- PtRh6V (P4/mmm, no. 123): DFT (r2SCAN) absorption of a small sphere in water (400 to 700 nm) 6.4 μm²/μm³, absorption of a small sphere in water (700 to 1350 nm) 1.8 μm²/μm³